Simulation summary

GGA-PBE run on Li2Sb (P4/nmm) finished: density of states within about 0.2 eV of the Fermi level = 0.249 states/eV per atom
DFT-LDA run on tetragonal ZrNbO4 (#115) finished: density of states within about 0.2 eV of the Fermi level = 0.621 states/eV per atom
WC run on Zr2AlC MAX phase (P63/mmc) finished: density of states within about 0.2 eV of the Fermi level = 0.340 states/eV per atom
TPSS run on Cd2SSe (P4/mmm), started as Pmm2 (remark: doubtful) finished: density of states within about 0.2 eV of the Fermi level = 0.054 states/eV per atom
DFT-LDA run on hexagonal NiCo4Ge (#187), at 5 GPa finished: density of states within about 0.2 eV of the Fermi level = 1.408 states/eV per atom, spin polarisation near the Fermi level = -66.93 %, largest spin moment on one atom = 1.350 μB
TPSS run on hexagonal ZnMgGeSb2 (#187) finished: density of states within about 0.2 eV of the Fermi level = 0.372 states/eV per atom
GGA-PBE run on trigonal MoSiC2 (#156) finished: density of states within about 0.2 eV of the Fermi level = 0.449 states/eV per atom
GGA-PBEsol run on rock-salt ScN (#225), +3.38% shear strain between [110] and [001] finished: density of states within about 0.2 eV of the Fermi level = 0.032 states/eV per atom, energy relative to the unstrained cell = 6.766 meV/atom, shear stress = 5.725 GPa